[ωB97M-V//ωB97X-D3(BJ)] reaction NbO(NH2)(g) + e⁻ → Nb(NH2)⁻(g) + O(g) (remark: not checked against measurements): thermochemical threshold at 0 K = 6.63 eV
[ωB97M-V//ωB97X-D3(BJ)] gas-phase ligand exchange Ru(EtCp)(dmpd) + AlH3 → RuH(EtCp) + AlH2(dmpd), dmpd: 2,4-dimethylpentadienyl: transmission coefficient κ (Eckart tunneling, highest TS, 100 °C) = 1, transmission coefficient κ (Eckart tunneling, highest TS, 200 °C) = 1, transmission coefficient κ (Eckart tunneling, highest TS, 300 °C) = 1, transmission coefficient κ (Eckart tunneling, highest TS, 400 °C) = 1